With DFT-PBEsol, we obtain for Ni₅Al₃ in Cmmm a distance from Ni to its farthest first-shell neighbor of 2.947 Å.
Calculations on ordered Hf₀.₂₅Zr₀.₇₅S₂ in P1 with HSE06@PBE yield a theoretical bandgap energy of 1.74 eV.